{"formula": "ZnAl2SiN4", "sg": "No. 7", "xc": "HSE06", "assured HSE06 electron DOS effective mass [m_0]": 0.34, "minimum vertical separation between the two lowest conduction bands near the CBM (HSE06, up to 5 eV) [eV]": 1.52}